First-principles data

| Crystal | Case | Method | Remark | Log10 of the rate constant of molecular desorption in s⁻¹ (150 °C) |
|---|---|---|---|---|
| hydroxylated (-111) surface of monoclinic HfO2 with terminal and bridging OH coverages of 2.3 and 2.3 nm⁻², respectively | tetrakis(dimethylamido)hafnium adsorbed on a full inhibitor layer of aniline (bound by aniline + OH* → C6H6N* + H2O; 4.6 per nm²), in-plane cell area 1.31 nm² | transition-state theory on HSE06-D3(BJ)//r2SCAN+rVV10 | not checked against measurements; with estimated vibrations | 12.1 |